Crystal & Space group & Theory & Remark & Energy of formation [eV per atom] \\
\hline
Hf2TiCN2 & I4/mmm & r2SCAN+SOC & doubtful: it includes the strain energy of another functional's geometry & -1.7 \\
In2AlN2As & Cm & DFT (r2SCAN) & - & -0.3 \\
chalcopyrite-type ZnSnSb2 & - & optB88-vdW & doubtful: it includes the strain energy of another functional's geometry & 0.0 \\
orthorhombic ZnSiN2 & Pna21 & PET-MAD-S 1.6 (machine-learned potential) & - & -1.0 \\
Co2Ag2Al3 & Cm & PW91 & doubtful: it includes the strain energy of another functional's geometry & -0.1 \\
Al5Sb3PAs & P1 & DFT (r2SCAN) & doubtful: it includes the strain energy of another functional's geometry & -0.4 \\
Ga2BSb3 & Cc & DFT (LDA) & - & 0.1 \\
titanium tin sulfide (TiSnS4) & Imma & DFT (r2SCAN) & doubtful: it includes the strain energy of another functional's geometry & -0.9 \\